Q: What does LAK on r2SCAN geometries give for MgZnO2 (Pmc21) with H on 1.56% of the O sites (6.6×10²⁰ cm⁻³) (ordered alloy, periodic array of neutral dopants, site beside 2 Mg and 2 Zn, at the undoped r2SCAN lattice, site symmetry m, no spin-orbit coupling) (remark: the same calculation in HSE06 missed its lab check; another form is close in energy, and other methods may prefer it)?
A: The electron optical effective mass along a from the rigid bands of the pristine host at equal carrier density is 0.432 m_0, the electron optical effective mass along b from the rigid bands of the pristine host at equal carrier density is 0.449 m_0 and the free-carrier optical mass for light polarised along c (rigid-band host, equal electron concentration) is 0.442 m_0.

Task: estimate the LAK on r2SCAN geometries result for MgZnO<sub>2</sub>:Ga (Pmc2₁, No. 26) with Ga substituting for 3.12% of the Zn (6.6×10²⁰ cm⁻³) (ordered alloy, periodic array of neutral dopants, at the undoped r2SCAN lattice, no spin-orbit coupling) (remark: the same calculation in HSE06 missed its lab check).
Answer: electron optical effective mass along a from the rigid bands of the pristine host at equal carrier density 0.432 m_0, electron optical effective mass along b from the rigid bands of the pristine host at equal carrier density 0.449 m_0 and free-carrier optical mass for light polarised along c (rigid-band host, equal electron concentration) 0.442 m_0

Q: What does TASK on r2SCAN geometries give for MgZnO<sub>2</sub>(Pmc21):Si_Mg 12.5%, 2.6×10²¹ cm⁻³ (ordered alloy, periodic array of neutral dopants, at the undoped r2SCAN lattice, no spin-orbit coupling) (remark: the same calculation in HSE06 missed its lab check)?
A: The electron optical effective mass along a from the rigid bands of the pristine host at equal carrier density is 0.712 m_0, the electron optical effective mass along b from the rigid bands of the pristine host at equal carrier density is 0.923 m_0 and the free-carrier optical mass for light polarised along c (rigid-band host, equal electron concentration) is 0.691 m_0.

Q: What does TASK on r2SCAN geometries give for MgZnO<sub>2</sub>(Pmc21):Nb_Mg 6.25%, 1.3×10²¹ cm⁻³ (ordered alloy, periodic array of neutral dopants, at the undoped r2SCAN lattice, no spin-orbit coupling) (remark: the same calculation in HSE06 missed its lab check)?
A: The electron optical effective mass along a from the rigid bands of the pristine host at equal carrier density is 0.502 m_0, the electron optical effective mass along b from the rigid bands of the pristine host at equal carrier density is 0.531 m_0 and the free-carrier optical mass for light polarised along c (rigid-band host, equal electron concentration) is 0.513 m_0.

Q: What does LAK on r2SCAN geometries give for MgZnO<sub>2</sub>(Pmc21):Sb_Mg 6.25%, 1.3×10²¹ cm⁻³ (ordered alloy, periodic array of neutral dopants, at the undoped r2SCAN lattice, site symmetry m, no spin-orbit coupling) (remark: the same calculation in HSE06 missed its lab check; another form is close in energy, and other methods may prefer it)?
A: The electron optical effective mass along a from the rigid bands of the pristine host at equal carrier density is 0.496 m_0, the electron optical effective mass along b from the rigid bands of the pristine host at equal carrier density is 0.514 m_0 and the free-carrier optical mass for light polarised along c (rigid-band host, equal electron concentration) is 0.505 m_0.

Q: What does LAK on r2SCAN geometries give for MgZnO<sub>2</sub>(Pmc21):Al_Mg 6.25%, 1.3×10²¹ cm⁻³ (ordered alloy, periodic array of neutral dopants, at the undoped r2SCAN lattice, no spin-orbit coupling) (remark: the same calculation in HSE06 missed its lab check)?
A: The electron optical effective mass along a from the rigid bands of the pristine host at equal carrier density is 0.496 m_0, the electron optical effective mass along b from the rigid bands of the pristine host at equal carrier density is 0.514 m_0 and the free-carrier optical mass for light polarised along c (rigid-band host, equal electron concentration) is 0.505 m_0.